Calculations on strontium hafnium selenide (SrHfSe$_{3}$) in #2 with DFT (PBEsol) (remark: without LO-TO splitting) yield a highest optical phonon frequency at Γ of 225 1/cm.
Calculations on ordered Sc$_{0.5}$In$_{0.5}$WN$_{3}$ in #6 with HSEsol (remark: without LO-TO splitting) yield a highest optical phonon frequency at Γ of 1015 1/cm.